First-principles data

| crystal | case | method | remark | energy of the transition state less that on the clean surface, both relative to the gas [eV] |
|---|---|---|---|---|
| dissociation of adsorbed CH3CH2OH into adsorbed CH3CH2O and H on Mo(110) at an EtCp precoverage of 2.3 nm⁻² | lateral cell area: 1.75 nm² | rev-vdW-DF2 | this method missed its lab check on clean surfaces' barriers; it binds differently on the clean surface; the clean surface's cell may differ in width | 0.37 |
| BH3* → BH2* + H* on Rh(111) precovered with 1.3 hfac nm⁻² | 1.57 nm² cell, hfac: hexafluoroacetylacetonate | r²SCAN+rVV10//rev-vdW-DF2 | the same calculation in rev-vdW-DF2 missed its lab check on clean surfaces' barriers; the slab's lower magnetic state isn't used; the clean surface's cell may differ in width | 0.03 |